Q: What does GGA-PBEsol give for Ca2Mg3Cu [R-3m]?
A: The (ρλ)_ab is 12.63 10⁻¹⁶ Ω m², the c-axis resistivity–mean free path product is 13.65 10⁻¹⁶ Ω m², the Poisson's ratio ν$_H$ in the Hill approximation is 0.289, the longitudinal wave speed c$_L$ in a polycrystal is 4.952 km/s, the shear sound speed (polycrystalline) is 2.699 km/s and the Debye temperature from elastic wave velocities is 308.9 K.

Task: estimate the GGA-PBEsol result for Sr2Y [R-3m] (on the lattice of Sr2Ca).
Answer: (ρλ)_ab 26.03 10⁻¹⁶ Ω m² and c-axis resistivity–mean free path product 20.79 10⁻¹⁶ Ω m²

Task: estimate the optPBE-vdW result for La$_2$PSe [#123].
Answer: (ρλ)_ab 20.36 10⁻¹⁶ Ω m² and c-axis resistivity–mean free path product 20.88 10⁻¹⁶ Ω m²

Task: estimate the GGA-PBEsol result for La2TeS [R-3m].
Answer: (ρλ)_ab 29.75 10⁻¹⁶ Ω m², Poisson's ratio ν$_H$ in the Hill approximation 0.292, longitudinal wave speed c$_L$ in a polycrystal 4.319 km/s, shear sound speed (polycrystalline) 2.341 km/s and Debye temperature from elastic wave velocities 255.1 K

Q: What does GGA-PBEsol give for BaLa2Ag3 [P4/mmm]?
A: The (ρλ)_ab is 11.25 10⁻¹⁶ Ω m², the c-axis resistivity–mean free path product is 17.66 10⁻¹⁶ Ω m², the Poisson's ratio ν$_H$ in the Hill approximation is 0.336, the longitudinal wave speed c$_L$ in a polycrystal is 3.046 km/s, the shear sound speed (polycrystalline) is 1.516 km/s and the Debye temperature from elastic wave velocities is 166.4 K.

Task: estimate the GGA-PBEsol result for NiSiY [#129].
Answer: (ρλ)_ab 10.92 10⁻¹⁶ Ω m², c-axis resistivity–mean free path product 18.07 10⁻¹⁶ Ω m², Poisson's ratio ν$_H$ in the Hill approximation 0.276, longitudinal wave speed c$_L$ in a polycrystal 5.651 km/s, shear sound speed (polycrystalline) 3.144 km/s and Debye temperature from elastic wave velocities 403.5 K

Q: What does GGA-PBEsol give for Mo$_4$V [#166]?
A: The (ρλ)_ab is 7.313 10⁻¹⁶ Ω m², the c-axis resistivity–mean free path product is 6.918 10⁻¹⁶ Ω m², the Poisson's ratio ν$_H$ in the Hill approximation is 0.302, the longitudinal wave speed c$_L$ in a polycrystal is 6.630 km/s, the shear sound speed (polycrystalline) is 3.530 km/s and the Debye temperature from elastic wave velocities is 477.9 K.

Q: What does r²SCAN give for AlNiPtZn [#119]?
A: The (ρλ)_ab is 15.16 10⁻¹⁶ Ω m² and the c-axis resistivity–mean free path product is 6.529 10⁻¹⁶ Ω m².